| Crystal | Symmetry | Theory | Average volume per atom [Å3/atom] |
|---|---|---|---|
| MgTi$_{2}$CuZn$_{2}$CdSi$_{2}$ | #38 | DFT-PBEsol | 15 |
| BaSn2O3 | Cmcm | DFT-HSE06 | 21 |
| Cs$_{7}$NaTe$_{8}$ | #8 | PET-OMat-S+D3(BJ) (machine-learned potential) | 43 |
| CdHg$_{3}$S$_{2}$Te$_{2}$ | #38 | Stillinger-Weber (force field) | 29 |
| Rb4AuBr2Cl | P2/m | PET-OMAD-S (machine-learned potential) | 39 |
| TiNb$_{3}$Al$_{12}$ | #229 | DFT-PBEsol | 16 |
| BaEuTi2O5 | I4mm | DFT-r2SCAN | 14 |
| Fe14CoNi | I4/mmm | SevenNet-0 (machine-learned potential) | 11 |
| MgCd$_{2}$ZnTe$_{3}$S | #8 | DFT (LDA) | 29 |
| LaNi$_{9}$In$_{2}$ | #127 | r2SCAN+rVV10 | 14 |
| LaCo | #11 | DFT-r2SCAN | 23 |
| InGa$_{2}$P$_{2}$As | #44 | DFT-HSE06 | 23 |
| Zn6Te5S | P31m | DFT-HSE06 | 27 |
| Sc$_{2}$HfTiIr$_{3}$ | #8 | PET-MAD-S 1.6 (machine-learned potential) | 18 |
| Ba$_{4}$V$_{2}$Se$_{5}$S$_{3}$ | #1 | DFT-r2SCAN | 30 |
| La$_{2}$PoTe | #123 | rev-vdW-DF2 | 35 |
| MoRuIrO$_{6}$ | #156 | SevenNet-l3i5 (machine-learned potential) | 10 |
| Sr2ZrTiO6 | Fm-3m | LAK | 13 |
| Na$_{3}$LiCu$_{2}$As$_{2}$ | #6 | DFT-PBEsol | 19 |
| CsRbSe6 | P1 | DFT-r2SCAN | 35 |
| Ti$_{3}$Mo$_{2}$ | #166 | EAM (force field) | 17 |
| Ba$_{2}$Pt$_{2}$In | #15 | MACE-MPA-0 (machine-learned potential) | 29 |
| CdZn$_{3}$STe$_{3}$ | #25 | DFT-r2SCAN | 28 |
| barium gallate | #182 | DFT-HSE06 | 16 |